Simulation summary

r2SCAN+U gives FeInF₆ (space group R3̄) a mean local plus induced spin moment per Fe atom of 5 μ_B.